Computed values

Q: What does r2SCAN give for ZnSi2P3 in Imm2?
A: The permittivity at 633 nm (ε1) is 8.2 and the permittivity at 633 nm (ε2) is 2.5.

Task: estimate the r2SCAN result for Al5 Pd1 Rh4 in P4/mmm.
Answer: permittivity at 633 nm (ε1) -3.4 and permittivity at 633 nm (ε2) 12

Q: What does r2SCAN give for B2 La1 Rh1 Ru1 in F222?
A: The permittivity at 633 nm (ε1) is 13 and the permittivity at 633 nm (ε2) is 17.

Task: estimate the r2SCAN result for YZn3Si in I4mm.
Answer: permittivity at 633 nm (ε1) 3.6 and permittivity at 633 nm (ε2) 27

Task: estimate the r2SCAN result for Ga3 La3 Ni2 in P6̄2m.
Answer: permittivity at 633 nm (ε1) -10 and permittivity at 633 nm (ε2) 18

Q: What does r2SCAN+rVV10 give for Au1 Cu1 Sb2 Sr2 in P6̄m2?
A: The permittivity at 633 nm (ε1) is 24 and the permittivity at 633 nm (ε2) is 21.

Q: What does r2SCAN give for β-TiPt?
A: The permittivity at 633 nm (ε1) is -2.9 and the permittivity at 633 nm (ε2) is 5.1.

Q: What does r2SCAN give for La2 Sn1 Zn1 in P4/mmm?
A: The permittivity at 633 nm (ε1) is -3.9 and the permittivity at 633 nm (ε2) is 21.

Q: What does r2SCAN give for MnIrSi in P-62m?
A: The permittivity at 633 nm (ε1) is 5.2 and the permittivity at 633 nm (ε2) is 15.

Task: estimate the r2SCAN result for C2 Ti3 in Fddd.
Answer: permittivity at 633 nm (ε1) 2.4 and permittivity at 633 nm (ε2) 15

Task: estimate the r2SCAN result for Zr5Ru4Zn in P4/mmm.
Answer: permittivity at 633 nm (ε1) 2.9 and permittivity at 633 nm (ε2) 25

Q: What does r2SCAN give for B1 Ca1 Ga2 Ru2 in P4/mmm?
A: The permittivity at 633 nm (ε1) is 6.4 and the permittivity at 633 nm (ε2) is 13.

Task: estimate the r2SCAN result for Au2 Ba1 Ga5 in C2/m.
Answer: permittivity at 633 nm (ε1) -8.5 and permittivity at 633 nm (ε2) 29

Q: What does r2SCAN give for Au1 P2 in C2/c?
A: The permittivity at 633 nm (ε1) is 9.3 and the permittivity at 633 nm (ε2) is 7.4.

Task: estimate the r2SCAN result for Cu1 La1 P1 in P6̄m2.
Answer: permittivity at 633 nm (ε1) 9.2 and permittivity at 633 nm (ε2) 15

Task: estimate the r2SCAN result for Cu3 Ga1 in Imm2.
Answer: permittivity at 633 nm (ε1) -13 and permittivity at 633 nm (ε2) 11

Task: estimate the r2SCAN result for Ca3 Cu4 Sb4 in P3̄m1.
Answer: permittivity at 633 nm (ε1) 9.0 and permittivity at 633 nm (ε2) 13

Q: What does r2SCAN give for C1 Ir1 V2 in P6₃/mmc?
A: The permittivity at 633 nm (ε1) is -6.0 and the permittivity at 633 nm (ε2) is 49.

Q: What does r2SCAN give for La2Ni4P3 in I-4m2?
A: The permittivity at 633 nm (ε1) is 3.5 and the permittivity at 633 nm (ε2) is 18.

Q: What does r2SCAN give for Ga3 In2 Pd1 in P6₃/mmc?
A: The permittivity at 633 nm (ε1) is -36 and the permittivity at 633 nm (ε2) is 27.

Task: estimate the r2SCAN result for Ca3Mg3In8 in Immm.
Answer: permittivity at 633 nm (ε1) -6.3 and permittivity at 633 nm (ε2) 33

Q: What does r2SCAN give for Nb5 Sb2 V1 in P4̄m2?
A: The permittivity at 633 nm (ε1) is 4.1 and the permittivity at 633 nm (ε2) is 31.

Task: estimate the r2SCAN result for Ba2 O6 Ru1 Sr1 in Fm3̄m.
Answer: permittivity at 633 nm (ε1) 6.8 and permittivity at 633 nm (ε2) 2.8

Task: estimate the r2SCAN result for Ca1 Y1 Zn3 in Cmcm.
Answer: permittivity at 633 nm (ε1) -12 and permittivity at 633 nm (ε2) 9.9